Computed values

SevenNet-0 (machine-learned potential) gives trigonal SnGe6Pb (#156) a lowest optical phonon at the zone centre (negative if imaginary) of 22.13 cm⁻¹. DFT (LDA) gives an ultrathin sheet of ordered GeS0.5Se0.5 (uniaxially strained by +4% along a shortest lattice vector) a lowest optical phonon at the zone centre (negative if imaginary) of 27.03 cm⁻¹. DFT (LDA) predicts that an ultrathin sheet of GeTe has a lowest optical phonon at the zone centre (negative if imaginary) of 58.14 cm⁻¹. DFT (LDA) predicts that tetragonal ordered InP0.75As0.25 (#121) has a lowest optical phonon at the zone centre (negative if imaginary) of 60.19 cm⁻¹. MACE-MPA-0 (machine-learned potential) predicts that CuPt-ordered InGaP2 (R3m) (at 1.5 GPa) has a lowest optical phonon at the zone centre (negative if imaginary) of 66.59 cm⁻¹. DFT-PBEsol gives orthorhombic ZrO2 (#29) a lowest optical phonon at the zone centre (negative if imaginary) of 124.4 cm⁻¹. PET-OMAD-S (machine-learned potential) gives an ultrathin sheet of GeSSe a lowest optical phonon at the zone centre (negative if imaginary) of 142.8 cm⁻¹. MACE-MPA-0+D3(BJ) (machine-learned potential) predicts that cubic HfMg4SiO8 (#216) has a lowest optical phonon at the zone centre (negative if imaginary) of 145.1 cm⁻¹. SevenNet-0 (machine-learned potential) gives tetragonal GeBiSbTe4 (#119) a lowest optical phonon at the zone centre (negative if imaginary) of -73.36 cm⁻¹. DFT-PBE gives orthorhombic GaInPAs (#25) (-1% (100) biaxial strain) a lowest optical phonon at the zone centre (negative if imaginary) of 66.57 cm⁻¹. PET-MAD-S 1.6+D3(BJ) (machine-learned potential) gives cubic NbTaCs2S6 (#225) a lowest optical phonon at the zone centre (negative if imaginary) of -95.46 cm⁻¹. DFT (r2SCAN) predicts that matlockite-type BaFCl (#129) has a lowest optical phonon at the zone centre (negative if imaginary) of 82.52 cm⁻¹. GFN1-xTB (tight binding) gives gamma-CuBr (#216) (+2% axial strain in the [111] direction) a lowest optical phonon at the zone centre (negative if imaginary) of 165.7 cm⁻¹. MACE-MPA-0+D3(BJ) (machine-learned potential) predicts that PbCaHfSnO6 (F-43m) has a lowest optical phonon at the zone centre (negative if imaginary) of -208.4 cm⁻¹. DFT-PBE gives tetragonal SnPbK2I6 (#123) a lowest optical phonon at the zone centre (negative if imaginary) of -48.11 cm⁻¹. MACE-MPA-0+D3(BJ) (machine-learned potential) predicts that MgCd2ZnTe4 (Cm) has a lowest optical phonon at the zone centre (negative if imaginary) of 24.95 cm⁻¹. DFT-PBEsol predicts that tetragonal ZnO (#136) (-2.25% axial strain in the [100] direction) has a lowest optical phonon at the zone centre (negative if imaginary) of 42.12 cm⁻¹. DFT-PBE predicts that WIr (P4/mmm) has a lowest optical phonon at the zone centre (negative if imaginary) of 117.7 cm⁻¹. LAK gives cubic HfPbO3 a lowest optical phonon at the zone centre (negative if imaginary) of -108.6 cm⁻¹. DFT-PBEsol gives SnSi4C5 (Imm2) (-0.5% biaxial strain in the (001) plane) a lowest optical phonon at the zone centre (negative if imaginary) of 148.8 cm⁻¹. PET-MAD-S 1.6 (machine-learned potential) gives orthorhombic ZnCd2Te3 (#44) (-1% (010) biaxial strain) a lowest optical phonon at the zone centre (negative if imaginary) of 37.85 cm⁻¹. PBE+D3(BJ) gives trigonal ordered WSe0.5Te1.5 (#156) (3 GPa) a lowest optical phonon at the zone centre (negative if imaginary) of 35.22 cm⁻¹. PBE+D3(BJ) predicts that trigonal ordered AlSe0.5S0.5 (#164) (constrained to the Ga2SeS lattice) has a lowest optical phonon at the zone centre (negative if imaginary) of 27.92 cm⁻¹, a mean electronic relative permittivity of 6.436, a long-wavelength refractive index (mean over directions) of 2.537 and a birefringence (extraordinary less ordinary index) of -0.275. MACE-MPA-0+D3(BJ) (machine-learned potential) predicts that monoclinic Zn4CdMgO6 (#8) has a lowest optical phonon at the zone centre (negative if imaginary) of 56.43 cm⁻¹.